tetragonal As2BIn6P5 in I4mm, no. 107 by PBEsol → V/N 20.4 Å³ per atom
tetragonal Al2LaLuO6 in P4/mmm, no. 123, pressure: 1.5 GPa by PBE → computed minimum direct band gap 3.725 eV
trigonal ordered VS1.5Te0.5 in P3m1, no. 156 by PBE+D3(BJ) → density of electronic states g(E) within roughly 0.2 eV on either side of the Fermi level 0.610 states/eV per atom, DOS spin polarization near E_F -45.05 %, max. atomic spin moment m_s 0.661 μ_B
trigonal Al3AsPSb in P3m1, no. 156 by PBEsol → computed minimum direct band gap 0.634 eV
hexagonal ordered Sn0.5Ge0.5 in P6_3mc, no. 186, +1.6% axial strain in the [11-20] direction by LDA (remark: without LO-TO splitting) → highest optical phonon frequency at Γ 236 1/cm
orthorhombic GeS in Pnma, no. 62 by rev-vdW-DF2 → conduction-band effective mass 0.26 m0
alpha-GeTe, under biaxial strain of -1.6% in the (11-20) plane by PET-OMat-S (machine-learned potential) → lowest optical phonon frequency at Γ (imaginary shown as negative) 87.60 1/cm
orthorhombic Cu2GeMn2Sb in Pmm2, no. 25, under biaxial strain of +2% in the (100) plane by PBEsol → density of electronic states g(E) within roughly 0.2 eV on either side of the Fermi level 0.613 states/eV per atom, DOS spin polarization near E_F -3.71 %, max. atomic spin moment m_s 3.066 μ_B, energy relative to the unstrained structure 5.999 meV/atom, half-trace of the in-plane stress tensor (compression negative) 3.187 GPa